Formula	Space group	Theory	ΔEf [eV atom⁻¹]	observed
monoclinic Rb₂(NO₂)(OH)·H₂O	Pm	r²SCAN+rVV10	-1.2	-
LiIr2Ga	Fm-3m	PBE	-0.3	-
orthorhombic SrCu₂Si₂P₂	Immm	r2SCAN	-0.4	-
tetragonal LaMoSbO₆	P4̄2₁m	r2SCAN	-2.4	-
TlSr2BiS4	P21/m	r²SCAN+rVV10	-1.5	-
Hg3(BO3)2	R-3c	r2SCAN	-1.4	-
wollastonite (calcium metasilicate)	P1̄	HSE06	-3.1	formation enthalpy -1635 kJ/mol (triclinic)
tetragonal MgAlGe	P4/nmm	r2SCAN	-0.1	-
orthorhombic ZrFeSi	Pnma	PBE	-0.8	-
tetragonal Ag₂HgTiS₄	I4̄	r²SCAN+rVV10	-0.6	-
rhombohedral RbLaO₂	R3̄m	HSE06	-2.6	-
CaCd2Ge2	I4/mmm	r2SCAN	-0.3	-
cubic NaPt₃O₄	Pm3̄n	r2SCAN	-0.9	-
monoclinic LuInGa₂O₆	Cm	r2SCAN	-2.5	-
tetragonal CdGaCl₅	I4̄	r²SCAN+rVV10	-1.4	-
monoclinic Tm₂Cd₄Zn₃	C2/m	r2SCAN	-0.3	-
monoclinic KCuTiS₃	C2/m	r2SCAN	-1.2	-
orthorhombic Li₄BN₂(N₃)	Cmmm	HSE06	-0.5	-
orthorhombic Li₂LuNi	Cmcm	PBEsol	-0.2	-
cubic cobalt antimony sulfide (CoSbS)	P2₁3	r2SCAN	-0.3	-
cubic TbPd₂In	Fm3̄m	r2SCAN	-0.9	-
orthorhombic CsK₂BiF₆	Cmmm	HSE06	-2.6	-
orthorhombic La₃ScN₄	Cmmm	r2SCAN	-1.5	-
cubic indium(I) iodide (InI)	Fm3̄m	optB86b-vdW	-0.5	InI (orthorhombic, Cmcm): formation enthalpy -116 kJ/mol